rhombohedral FrOsF6 [R-3], 189Os Mössbauer resonance by DFT-r2SCAN -> isomer shift against a source of ¹⁸⁹Ir (Os) 0.20 mm/s
orthorhombic La12InGe5 [Immm] by DFT-r2SCAN -> states at the Fermi level 0.83 per eV per atom